Computed values

crystal  symmetry  system  method  remark  result  measured
Ga₄Al₂PAs₅  R3, #146  tellurium dopant on an arsenic site (TeAs) (site 2 of 3), 1 in every 20 substituted  r2SCAN  -  lattice constant a 6.922 Å; lattice constant c 19.70 Å; mean distance from the doped site to its 4 nearest neighbours 2.692 Å; change in volume per atom 1.529 %  -
MgNb₂Ir₂  P4/mbm, #127  tungsten dopant on a niobium site (WNb), 1 in every 12 substituted  PBEsol  -  density of states within about 0.4 eV of the Fermi level 0.617 states/eV per atom  -
NaAcTe₂  R3̄m, #166  neutral actinium interstitial (Acᵢ), 28-atom simulation cell  HSE06  doubtful: a label or description may not fit the structure that was computed  calculated widest gap near the Fermi level 1.657 eV  -
InGa₄AlP₄Sb₂  Cm, #8  -  PET-MAD-S 1.6 (machine-learned potential)  -  shear modulus (Hill average) 36.70 GPa; Young's modulus (Hill average) 92.34 GPa; highest zone-centre vibration of the computed cell 431.9 cm⁻¹; energy of mixing from In5AlP4Sb2 and Ga5AlP4Sb2 in the Cm structure 9.189 meV/atom; Poisson's ratio (Hill average) 0.258; Vickers hardness (empirical estimate) 5.542 GPa  -
Ti₂SnO₆  P3̄1m, #162  indium dopant on a titanium site (InTi), 1 in every 6 substituted  r²SCAN+D3(BJ)  -  net spin moment of the cell 1 μB; largest spin moment on one atom 0.086 μB  -
BaPdGe₂  R3̄m, #166  (112̄0) surface, d_slab = 4.3 Å  r²SCAN+SOC  doubtful  work function 3.00 eV  -
Y3Ir2Ga9  C2/m  In substituting for Ga (8-fold site), 1 in 18  PBEsol  -  density of states within about 0.4 eV of the Fermi level 0.287 states/eV per atom  -
LaZr₂Sn  Cmcm, #63  -  LDA  -  density of states within about 0.2 eV of the Fermi level 1.224 states/eV per atom  -
Ti₂TaGe₂  P4/mbm, #127  -  PET-OMAD-S (machine-learned potential)  without LO-TO splitting  highest zone-center phonon 318 cm-1  -
CaMgAuAl  C2/m, #12  (001) surface, d_slab = 7.6 Å  r2SCAN  -  mean distance to the nearest neighbour 2.713 Å; distance between the film's outermost nuclei 6.517 Å; shortest distance between two atoms 2.587 Å  -
PdPt₃Ge₂  Pmc2₁, #26  -  LDA  doubtful: it includes the strain energy of another functional's geometry  formation energy -0.42 eV/atom  -
TiW  Cmme  -  r2SCAN  -  density of states within about 0.2 eV of the Fermi level 1.262 states/eV per atom; mean Fermi velocity 3.094 10⁵ m/s  -
MgCN2  Pnma  (010) surface, 8.1 Å film  r2SCAN  -  surface energy 0.82 J/m2  -
Hg2SeTe  I-42d  (110) surface, 6.7 Å film  LDA  -  electron affinity 4.72 eV  -
AgCu₅Sn₂  Pmm2, #25  -  r2SCAN  -  lattice constant a 4.331 Å; lattice constant b 5.777 Å; lattice constant c 4.778 Å  -
Mn₂Pd₆Ag  C2/m, #12  (001) surface, d_slab = 7.8 Å  r2SCAN  not the ground state  mean distance to the nearest neighbour 2.673 Å; distance between the film's outermost nuclei 6.778 Å; shortest distance between two atoms 2.657 Å  -
ScZr₂Zn₆  P6/mmm, #191  (101̄0) surface, d_slab = 19.2 Å  HSE06  -  density of states within about 0.2 eV of the Fermi level 0.658 states/eV per atom  -
MgSc₂MnO₆  R3̄, #148  -  PBEsol  doubtful  electron effective mass 2.46 m_e  -
Y₄AlS₃  Cmmm, #65  cadmium dopant on an aluminum site (CdAl), 1 in every 4 substituted  r2SCAN  -  density of states within about 0.4 eV of the Fermi level 0.356 states/eV per atom  -
magnesium gallium oxide  R3m, #160  -  PBEsol  -  static dielectric constant 10.7  MgGa2O4 (spinel, Fd-3m): static permittivity = 9.3 (maximum value among ceramics)
Ga₃Al₄P₇  R3, #146  neutral aluminum vacancy (VAl) (site 1 of 2), 28-atom simulation cell  r2SCAN  -  mean outward shift of the defect site's first shell of neighbours -0.011 Å; largest shift of a host atom 0.030 Å  -
NdNi₂P₂  I4/mmm, #139  -  PBEsol+U+SOC  -  density of states within about 0.2 eV of the Fermi level 0.336 states/eV per atom; largest spin moment on one atom 2.808 μB; largest orbital moment on one atom, in size 2.072 μB  -
Tl₂ReCl₂Br₄  C2/m, #12  (001) surface, d_slab = 11.8 Å  HSE06  not the ground state  surface energy 0.03 J/m2  -
YPd₂Ga  Pnma, #62  (110) surface, d_slab = 7.6 Å  PBEsol  -  density of states within about 0.2 eV of the Fermi level 0.532 states/eV per atom  -